First-principles data

[PBE0-D3(BJ) on r²SCAN+rVV10 geometries] hydrogenated amorphous silicon carbon nitride (SiCN:H) with 39 at.% H (model composition Si₃₆N₂₂C₂₈H₅₄), reaction Si-H + NH3 → Si-NH2 + H2 of one molecule with one Si-H bond, for one typical Si–H bond of length 1.49 Å, with Si bound to 1 H and 3 C and the departing H bound to 1 Si (remark: the glass is a bond-switching model): computed electronic gap of the cell at k = 0 before the gas molecule enters = 5.46 eV, computed zone-center band gap of the supercell with the intact molecule next to the reaction site = 5.45 eV, computed Γ-point band gap of the cell at the transition state = 5.21 eV, computed Eg (supercell, Γ, product state) = 5.47 eV